Calculated properties

Calculations on ScTi3N4 (space group Pm-3m) with PBEsol yield a compression modulus of 276 GPa.

Calculations on B1 scandium phosphide with PET-OMat-S (machine-learned potential) yield a compression modulus of 91 GPa.